{"compound": "Rb3Y2BiSe6", "space_group": "C2/m, monoclinic", "method": "r²SCAN+rVV10 shifted to the HSE06 gap", "static refractive index n(0)": 2.43, "electronic contribution to the dielectric constant": 5.92, "real part of the complex refractive index at 589 nm": 2.62, "zero-frequency electronic birefringence Δn(0)": 0.158, "birefringence at 589 nm": 0.219, "V_d": 9.8}
{"compound": "Na3GeTe3", "space_group": "P21/c, monoclinic", "method": "r²SCAN+rVV10 shifted to the HSE06 gap", "static refractive index n(0)": 2.50, "electronic contribution to the dielectric constant": 6.25, "real part of the complex refractive index at 589 nm": 3.00, "zero-frequency electronic birefringence Δn(0)": 0.130, "birefringence at 589 nm": 0.361, "photon energy hν at the 1 per micron onset of direct absorption [eV]": 2.09}
{"compound": "Na3WN3", "space_group": "Cc, monoclinic", "method": "r²SCAN shifted to the HSE06 gap", "static refractive index n(0)": 2.14, "electronic contribution to the dielectric constant": 4.57, "real part of the complex refractive index at 589 nm": 2.25, "zero-frequency electronic birefringence Δn(0)": 0.030, "birefringence at 589 nm": 0.033, "V_d": 12}
{"compound": "K3Nd3US8", "space_group": "R-3m", "method": "r²SCAN+rVV10 shifted to the HSE06 gap", "static refractive index n(0)": 2.06, "electronic contribution to the dielectric constant": 4.26, "real part of the complex refractive index at 589 nm": 2.14, "zero-frequency electronic birefringence Δn(0)": 0.163, "birefringence at 589 nm": 0.201, "photon energy hν at the 1 per micron onset of direct absorption [eV]": 2.81}
{"compound": "RaFeO2Br", "space_group": "Cmcm, orthorhombic", "method": "r²SCAN+U shifted to the HSE06 gap", "static refractive index n(0)": 1.88, "electronic contribution to the dielectric constant": 3.55, "real part of the complex refractive index at 589 nm": 1.95, "zero-frequency electronic birefringence Δn(0)": 0.143, "birefringence at 589 nm": 0.173, "photon energy hν at the 1 per micron onset of direct absorption [eV]": 3.20}
{"compound": "CaMo2O5(SeO3)2", "space_group": "P-1", "method": "r²SCAN+rVV10 shifted to the HSE06 gap", "static refractive index n(0)": 2.08, "electronic contribution to the dielectric constant": 4.34, "real part of the complex refractive index at 589 nm": 2.16, "zero-frequency electronic birefringence Δn(0)": 0.175, "birefringence at 589 nm": 0.212, "V_d": 19}
{"compound": "Na6OBr4", "space_group": "R-3c, rhombohedral", "method": "r²SCAN shifted to the HSE06 gap", "static refractive index n(0)": 1.65, "electronic contribution to the dielectric constant": 2.73, "real part of the complex refractive index at 589 nm": 1.68, "zero-frequency electronic birefringence Δn(0)": 0.005, "birefringence at 589 nm": 0.007, "V_d": 28}
{"compound": "C12H24CoN18O10", "space_group": "P-1, triclinic", "method": "r²SCAN+rVV10 shifted to the HSE06 gap", "static refractive index n(0)": 1.69, "electronic contribution to the dielectric constant": 2.86, "real part of the complex refractive index at 589 nm": 1.72, "zero-frequency electronic birefringence Δn(0)": 0.466, "birefringence at 589 nm": 0.507, "V_d": 28}
{"compound": "K2PtI6", "space_group": "P4/mnc", "method": "r²SCAN shifted to the HSE06 gap + SOC", "static refractive index n(0)": 2.60, "electronic contribution to the dielectric constant": 6.78, "real part of the complex refractive index at 589 nm": 3.38, "zero-frequency electronic birefringence Δn(0)": 0.230, "birefringence at 589 nm": 0.589, "photon energy hν at the 1 per micron onset of direct absorption [eV]": 1.31}
{"compound": "AgMnAuO4", "space_group": "Imma, orthorhombic", "method": "r²SCAN+U shifted to the HSE06 gap", "static refractive index n(0)": 2.91, "electronic contribution to the dielectric constant": 8.48, "real part of the complex refractive index at 589 nm": 3.59, "zero-frequency electronic birefringence Δn(0)": 0.240, "birefringence at 589 nm": 0.508, "photon energy hν at the 1 per micron onset of direct absorption [eV]": 1.46}
{"compound": "Rb2SiTe2Se", "space_group": "C2/m, monoclinic", "method": "r²SCAN+rVV10 shifted to the HSE06 gap", "static refractive index n(0)": 2.14, "electronic contribution to the dielectric constant": 4.56, "real part of the complex refractive index at 589 nm": 2.27, "zero-frequency electronic birefringence Δn(0)": 0.223, "birefringence at 589 nm": 0.309, "photon energy hν at the 1 per micron onset of direct absorption [eV]": 2.81}
{"compound": "Sc3SI4Br3", "space_group": "P3m1", "method": "r²SCAN+rVV10 shifted to the HSE06 gap", "static refractive index n(0)": 2.19, "electronic contribution to the dielectric constant": 4.80, "real part of the complex refractive index at 589 nm": 2.32, "zero-frequency electronic birefringence Δn(0)": 0.107, "birefringence at 589 nm": 0.145, "photon energy hν at the 1 per micron onset of direct absorption [eV]": 2.99}
{"compound": "Cs2KV3F12", "space_group": "P-1, triclinic", "method": "r²SCAN+U shifted to the HSE06 gap", "static refractive index n(0)": 1.51, "electronic contribution to the dielectric constant": 2.29, "real part of the complex refractive index at 589 nm": 1.53, "zero-frequency electronic birefringence Δn(0)": 0.043, "birefringence at 589 nm": 0.039, "V_d": 33}
{"compound": "AgBiF4", "space_group": "I41/amd, tetragonal", "method": "r²SCAN shifted to the HSE06 gap + SOC", "static refractive index n(0)": 1.79, "electronic contribution to the dielectric constant": 3.21, "real part of the complex refractive index at 589 nm": 1.83, "zero-frequency electronic birefringence Δn(0)": 0.005, "birefringence at 589 nm": 0.004, "V_d": 31}
{"compound": "NaLi2VF6", "space_group": "R3, rhombohedral", "method": "r²SCAN+U shifted to the HSE06 gap", "static refractive index n(0)": 1.44, "electronic contribution to the dielectric constant": 2.07, "real part of the complex refractive index at 589 nm": 1.45, "zero-frequency electronic birefringence Δn(0)": 0.007, "birefringence at 589 nm": 0.008, "V_d": 78}
{"compound": "C10H10BrNO3S", "space_group": "P-1", "method": "r²SCAN+rVV10 shifted to the HSE06 gap", "static refractive index n(0)": 1.78, "electronic contribution to the dielectric constant": 3.17, "real part of the complex refractive index at 589 nm": 1.84, "zero-frequency electronic birefringence Δn(0)": 0.336, "birefringence at 589 nm": 0.386, "V_d": 16}